DFT results

r2SCAN predicts that NiRhPt2 [Cmmm] has an electronic density of states at the Fermi level N(E<sub>F</sub>) of 0.92 per eV per atom.
r2SCAN predicts that GaZn<sub>5</sub>Cu<sub>4</sub> [C2/m] has a worst-axis resistivity scaling figure of merit ρ<sub>0</sub> × λ of 14.9 ×10⁻¹⁶ Ω m².
r2SCAN gives NpAg<sub>2</sub>Na<sub>2</sub>S<sub>4</sub> [C2/m] an energy offset ΔE to the next same-spin valence band of 0.19 eV.
r2SCAN gives Sr2AlSnS5 [Cmc21] a worst-axis resistivity scaling figure of merit ρ<sub>0</sub> × λ of 77.9 ×10⁻¹⁶ Ω m².
r2SCAN gives CaBe2Ge2-type Pt<sub>2</sub>SrAs<sub>2</sub> a real part of the dielectric function at 633 nm of -5.0 and an ε″(633 nm) of 10.
r2SCAN predicts that Ga<sub>2</sub>CrSc<sub>6</sub> [P-62m] has an energy width ΔE of the hyperbolic window of 0.00 eV and a mean interband ε″ (800–2500 nm) of 27.
r2SCAN predicts that SrSeO4 [Cmcm] has a m<sub>e</sub>* along c of 0.55 m0, an effective mass of electrons along the crystallographic b axis of 0.59 m0 and a m<sub>e</sub>* along a of 0.65 m0.
r2SCAN predicts that Pt2Ag6Au [C2/m] has a small-sphere absorption in water over the 400–700 nm range of 24 μm²/μm³ and a small-sphere absorption in water over the 700–1350 nm range of 4.7 μm²/μm³.
HSE06 gives Tl2CeSbS4 [Imma] a theoretical minimum direct band gap of 0.85 eV.
r²SCAN+rVV10 predicts that C<sub>16</sub>H<sub>11</sub>NOS [Cc] has an electric field gradient (EFG) V<sub>zz</sub> at oxygen nuclei of -17.5 ×10²¹ V/m², an O quadrupolar asymmetry parameter η<sub>Q</sub> of 0.33, a magnitude of the O quadrupole coupling constant of 10.8 MHz, a highest nuclear quadrupole resonance frequency of oxygen of 3.18 MHz, an electric field gradient (EFG) V<sub>zz</sub> at nitrogen nuclei of -9.16 ×10²¹ V/m² and a N quadrupolar asymmetry parameter η<sub>Q</sub> of 0.03.
r²SCAN+rVV10 shifted to the HSE06 gap gives AgYSe<sub>2</sub> [P3m1] a theoretical optical absorption onset relative to E<sub>g</sub> of 0.13 eV, an E<sub>onset</sub> (direct absorption, α = 10/μm) of 3.23 eV, a direct absorption coefficient at 589 nm of 0.00 per μm and a theoretical maximum power conversion efficiency of a 0.5 μm thick solar cell from direct absorption of 8.0 %.
r2SCAN predicts that Ti<sub>11</sub>Sb<sub>5</sub> [I422] has an energy width ΔE of the hyperbolic window of 0.00 eV and a mean interband ε″ (800–2500 nm) of 37.